DFT results

[PBEsol ΔSCF on r2SCAN+rVV10 geometries] clean C54 TiSi₂(001) surface, surface Ti atom (bonded to 8 Si, and to Cl of the adsorbate; 0.1 Å above the adsorbate-free surface's top heavy atom) beside intact adsorbed MoO2Cl2, adsorbate coverage of 0.64 per nm² (remark: its lab check passed, but had no case like this; the thin slab distorts; the surface is metastable, as it has a lower form; partly dissociated, with a bond stretched by over 18%; its calibration, in a metal, may not carry over; at best metastable, as a reacted form is lower): core-level Ti 2p3/2 binding energy (from the Fermi level, calibrated to one measured line) = 454.04 eV
[PBEsol ΔSCF on r2SCAN+rVV10 geometries] TiN(111), with a full layer of O in the places of the next N, and H on one O in three, surface Ti atom (bonded to 3 O, and to 2 F and N of the adsorbate; 0.9 Å above the adsorbate-free surface's top heavy atom) beside reacted NF3 (split into F2N (on Ti) and F (on Ti)), coverage 1.08 per nm² (remark: its lab check passed, but had no case like this; an idealized termination; its calibration, in a metal, may not carry over; other products may be lower): core-level Ti 2p3/2 binding energy (from the Fermi level, calibrated to one measured line) = 456.01 eV
[r2SCAN ΔSCF] monoclinic HfO₂(010) slab contacted on both sides by TiN(001), with a surplus of 7.5 O atoms nm⁻², Ti atom (bonded to 2 O at 1.87 to 2.01 Å and 5 N at 2.09 to 2.40 Å; in the electrode's outer plane) in a stack (remark: atoms' shifts narrowly missed their lab check; one small model of the interface): core-level Ti 2p3/2 binding energy (from the Fermi level, calibrated to one measured line) = 456.26 eV, core-level Ti 2p binding-energy shift (relative to the mean line inside the electrode) = 1.12 eV